With r²SCAN, we obtain for an In atom (bonded to 5 O; 3.04 Å from the defect) at an O vacancy (charge 0; the missing O was bonded to 3 In and 1 Ga; nearest metals In at 2.2 Å, Ga at 2.2 Å, In at 2.4 Å, In at 2.8 Å and In at 3.0 Å) in low-density a-InGaZnO₄ (ρ = 5.53 g/cm³) (remark: such values missed their lab check, which had only other elements; a learned potential made the glass; the sign means little, as η is near 1) a ¹¹⁵In NMR quadrupolar coupling parameter C_Q of 74 MHz and an EFG tensor asymmetry of 0.96.